First-principles data

Crystal; Space group; Case; Method; Remark; Result; experiment
HgO; Pnma; on the lattice of SnO; HSE06 hybrid DFT; -; calculated band gap 0.00 eV; unstrained HgO (montroydite, Pnma): band gap = 1.9 eV
C₁₄H₈S₆; P2₁/c, #14; at 2 GPa; r2SCAN+D3(BJ); -; mean electron effective mass 1.84 m_e; -
SrCaAsN; Cmcm; -; HISS+SOC; -; calculated band gap 0.00 eV; -
C₇H₆ClNO₂; P-1, #2; at 1.5 GPa; rVV10; doubtful: two programs disagree under rVV10; hole mass (harmonic mean over directions) 3.039 m_e; -